Computed values

7-layer stack of BN in Ab Bc Ca Ab Bc Ca Ab stacking, stacking written from the bottom layer up, anion sites capitalized by DFT-LDA (remark: not checked against measurements) => site-averaged electrostatic potential difference φ_2 − φ_1 (layers indexed bottom to top) 163.5 mV, site-averaged electrostatic potential difference φ_3 − φ_2 (layers indexed bottom to top) 148.0 mV, site-averaged electrostatic potential difference φ_4 − φ_3 (layers indexed bottom to top) 148.0 mV, site-averaged electrostatic potential difference φ_5 − φ_4 (layers indexed bottom to top) 147.9 mV, site-averaged electrostatic potential difference φ_6 − φ_5 (layers indexed bottom to top) 147.9 mV, site-averaged electrostatic potential difference φ_7 − φ_6 (layers indexed bottom to top) 131.3 mV
vdW stack of 4 WS2 layers in AbA-BaB-AcA-CaC registry, stacking written from the bottom layer up, anion sites capitalized by HSE06 on r2SCAN+rVV10 geometries (remark: not checked against measurements) => site-averaged electrostatic potential difference φ_2 − φ_1 (layers indexed bottom to top) 6.1 mV, site-averaged electrostatic potential difference φ_3 − φ_2 (layers indexed bottom to top) -48.9 mV, site-averaged electrostatic potential difference φ_4 − φ_3 (layers indexed bottom to top) -6.5 mV
3-layer WSe2 slab in the AbA-CaC-AcA stacking configuration, stacking written from the bottom layer up, anion sites capitalized by DFT-LDA (remark: not checked against measurements) => site-averaged electrostatic potential difference φ_2 − φ_1 (layers indexed bottom to top) 76.4 mV, site-averaged electrostatic potential difference φ_3 − φ_2 (layers indexed bottom to top) -12.2 mV
a 5-layer stack of MoS2 in AbA CaC BcB CbC BaB stacking, sites lettered from the bottom, anions in capitals by rev-vdW-DF2 (remark: not checked against measurements) => site-averaged electrostatic potential difference φ_2 − φ_1 (layers indexed bottom to top) 71.3 mV, site-averaged electrostatic potential difference φ_3 − φ_2 (layers indexed bottom to top) 61.7 mV, site-averaged electrostatic potential difference φ_4 − φ_3 (layers indexed bottom to top) -0.1 mV, site-averaged electrostatic potential difference φ_5 − φ_4 (layers indexed bottom to top) -69.8 mV